DFT results

1. bare CoSi2(111), ending in a Si-Co-Si trilayer, surface Co atom (bonded to 7 Si, and to Si of the adsorbate; 0.4 Å below the adsorbate-free surface's top heavy atom) beside intact adsorbed SiH2(NEt2)2, coverage 0.91 per nm²: r2SCAN ΔSCF on r2SCAN+rVV10 geometries (remark: its lab check passed, but had no case like this; partly dissociated, with a bond stretched by over 18%; at best metastable, as a reacted form is lower) core-level Co 2p3/2 binding-energy shift (relative to the substrate's own line) 0.10 eV, initial-state part of the Co 2p3/2 shift (relative to the substrate's own line) 0.15 eV, final-state (screening) part of the Co 2p3/2 shift (relative to the substrate's own line) -0.05 eV
2. bare Co(0001), surface Co atom (bonded to 2 H and 9 Co; 0.1 Å above the adsorbate-free surface's top heavy atom) beside reacted Si2H6 (split into H4Si2 (on Co) and 2 × H (on Co)), coverage 1.19 per nm²: RPBE ΔSCF on r2SCAN+rVV10 geometries (remark: its lab check passed, but had no case like this; other products may be lower; about the mean of a spin-split line) core-level Co 2p3/2 binding-energy shift (relative to the substrate's own line) -0.15 eV